DFT results

ZrCu2Si2 in I4/mmm | DFT (PBEsol) | average volume per atom: 14 A^3/atom